Calculated properties

crystal  symmetry  case  theory  remark  formation energy [eV]
Ca₂Rh  I4/mcm  V_{Rh}× defect, Ca-rich case, periodic cell with 24 atoms  DFT-HSE06  doubtful: it includes the strain energy of another functional's geometry  0.23
RhCoCu2Al6  P3m1  neutral Co-on-Al antisite (next to 6 Al, 4 Cu and 1 Rh), 30-atom cell, from the pure elements  DFT-PBEsol  -  1.58
Ti₂Ir₂NiCuGa₂  P-4m2  Ir_{Cu}× defect, 32-atom supercell, elemental reference states  r²SCAN+SOC  -  -1.33
Nb₄VC₂N₃  P3m1  v_{N}× defect (site 3 of 3), 40-atom supercell, elemental reference states  PET-OMAD-S (machine-learned potential)  -  3.55
CaPd2Zn2  I4/mmm  neutral Pd vacancy (4-fold site), 30-atom cell, from the pure elements  DFT-r2SCAN  -  1.64
CaPtPdAl₂  P4/nmm  Pt_{Al}× defect (4-fold site), 30-atom supercell, elemental reference states  SOGGA  doubtful: it includes the strain energy of another functional's geometry  1.00
W₂TiVO₈  Imm2  v_{W}× defect (site 1 of 2), 36-atom supercell, elemental reference states  DFT-HSE06  doubtful: it includes the strain energy of another functional's geometry  -1.90
MgCuP  F-43m  V_{P}× defect, 24-atom supercell, elemental reference states  DFT-r2SCAN  doubtful  2.09
Y₂LuAlO₆  R-3  Hᵢ× defect, 30-atom supercell, elemental reference states  DFT-HSE06  doubtful: it includes the strain energy of another functional's geometry  3.02
YScSe₂  P-3m1  Sc_{Y}× defect, 36-atom supercell, elemental reference states  DFT-r2SCAN  -  0.40
In₄PAs₂Sb  P-42m  Sb_{As}× defect, 32-atom supercell, elemental reference states  SOGGA  doubtful: it includes the strain energy of another functional's geometry  0.22
LaNiBi  F-43m  V_{Bi}× defect, 24-atom supercell, elemental reference states  DFT (LDA)  doubtful: it includes the strain energy of another functional's geometry  3.77
La₈GeSe₇  I4/mmm  Hᵢ× defect, 32-atom supercell, elemental reference states  SevenNet-l3i5 (machine-learned potential)  -  -0.30
Hf₆O  R-3  V_{O}× defect, O-rich case, periodic cell with 28 atoms  DFT-HSE06  doubtful: it includes the strain energy of another functional's geometry  5.95
ordered Ta₁.₅Nb₁.₅Pt  R32  V_{Nb}× defect, 32-atom supercell, elemental reference states  DFT-PBEsol  -  2.49
ordered Ga₀.₇₅Al₀.₂₅N  Fmm2  Oᵢ× defect, 32-atom supercell, elemental reference states  DFT-HSE06  -  1.79